Within WC, InAlN2 (R3m) (at 3 GPa) is found to have a mean atomic volume of 13 A^3/atom.
ordered W₀.₇₅Mo₀.₂₅Si₂ (C2/m) was studied in PBE, where its mean atomic volume equals 14 A^3/atom.